FrSrAt3 (Cmcm, #63) | r2SCAN+rVV10 | ΔH_f -1.64 eV per atom
Zr3Cu4 (I4/mmm, #139) | r²SCAN | ΔH_f -0.12 eV per atom
Fe3NiIr2 (Cmmm, #65) | r²SCAN | ΔH_f -0.13 eV per atom
Cs4HBr2Cl (P2/m, #10) | r2SCAN+rVV10 | ΔH_f -1.64 eV per atom
Fr2ZnBr4 (P2_1/m, #11) | r2SCAN+rVV10 | ΔH_f -1.64 eV per atom
WMnIr2 (I4/mmm, #139) | r²SCAN | ΔH_f -0.33 eV per atom
C8H5Cl2NO (P2_1/c, #14) | r2SCAN+rVV10 | ΔH_f -0.17 eV per atom
IrZn5 (Cmmm, #65) | r²SCAN | ΔH_f -0.17 eV per atom
Ni15CuSb4 (P4/mmm, #123) | r²SCAN | ΔH_f -0.07 eV per atom
Sr2CaRh2 (Immm, #71) | r²SCAN | ΔH_f -0.24 eV per atom
C12H14N2O3S (P-1) | r2SCAN+rVV10 | ΔH_f -0.25 eV per atom
Sc2Rh2In3 (C2/m) | r²SCAN | ΔH_f -0.68 eV per atom
VRhAu (Cmcm, #63) | r²SCAN | ΔH_f -0.23 eV per atom
La2PdAgGe2 (P-6m2, #187) | r²SCAN | ΔH_f -0.85 eV per atom
Y8Sb3Te4 (C2/m) | r2SCAN+rVV10 | ΔH_f -1.37 eV per atom
Y2RhPt (Amm2, #38) | r²SCAN | ΔH_f -1.09 eV per atom
C13H10Cl5NO (P-1) | r2SCAN+rVV10 | ΔH_f -0.16 eV per atom
AgBiSnS3 (P2_1/m, #11) | r2SCAN+rVV10 | ΔH_f -0.29 eV per atom
FrCuF5 (Immm, #71) | r²SCAN | ΔH_f -1.88 eV per atom
Fr2NaCrCl6 (Fm-3m, #225) | r2SCAN+U+rVV10 | ΔH_f -1.96 eV per atom
Ba3ZnON2 (P4/mmm, #123) | r²SCAN | ΔH_f -1.22 eV per atom
RhCuAuIn (Pmmm, #47) | r²SCAN | ΔH_f -0.24 eV per atom
Y7Rh20B14 (Fmmm, #69) | r²SCAN | ΔH_f -0.78 eV per atom
Sr2Pt5Zn5 (Pmmm, #47) | r²SCAN | ΔH_f -0.69 eV per atom